{"formula": "α-cristobalite SiO2(101) with 4.9 single silanols per nm²", "case": "reaction O-W(NtBu)2(NMe2)* → O-WH(NtBu)2* + MeN=CH2 (β-hydride elimination; following O-H* + W(NtBu)2(NMe2)2 → O-W(NtBu)2(NMe2)* + HNMe2; the grafted W is bonded to one O of the surface), 1.63 nm² cell", "xc": "r²SCAN+rVV10", "TS bond length of the new W-H bond [angstrom]": 1.83, "TS bond length of the scissile C-H bond [angstrom]": 2.09, "TS bond length of the scissile W-N bond [angstrom]": 2.20, "lower bound on the magnitude of the TS imaginary frequency [cm^-1]": 306}
{"formula": "hydroxylated rutile SnO2(110), with 4.7 terminal OH and 4.7 bridging OH per nm²", "case": "ordered monolayer of the silanetriol C10H7F17O3Si (O-H* + R-Si(OH)3 → O-Si(OH)2R* + H2O, R = 1H,1H,2H,2H-perfluorodecyl)", "xc": "rev-vdW-DF2", "remark": "this kind of calculation missed its lab check; sensitive to the slab's thickness; the silanes aren't cross-linked", "most favorable packing density by energy per molecule (2.33 or 3.11) [molecules/nm²]": 3.11}
{"formula": "an O vacancy in amorphous Ga-Sn-Zn oxide (Ga:Sn:Zn = 1:2:4)", "case": "mean over sites", "xc": "HSE06 (relaxed in HSE06)", "remark": "a learned potential made the glass; probably too shallow; leaves out levels buried in the valence band, so may be too shallow; some of its traps are shallow in r2SCAN, and may ionise in a larger cell", "filled Kohn-Sham defect level relative to the conduction band minimum, charge 0 [eV]": -1.41}
{"formula": "an extra Zr atom in amorphous Ru72B28", "case": "relaxed from the largest voids, mean over sites", "xc": "PBEsol on r²SCAN geometries", "remark": "not checked against measurements; a learned potential made the glass; some hops don't start from their lowest state; other atoms move most in some hops", "solution energy at the easiest hop's saddle against bulk Zr [eV]": 1.30}